First-principles data

| formula | system | method | energy of the highest occupied electronic state in the slab's upper half, with the vacuum level at zero [eV] | vacuum-referenced CBM projected on the upper half of the slab [eV] |
|---|---|---|---|---|
| rearranged bare monoclinic HfO2(001) after adsorption of 2.8 HBr/nm² | surface area of 1.05 nm² per cell | HSE06//r2SCAN+rVV10 | -7.95 | -2.94 |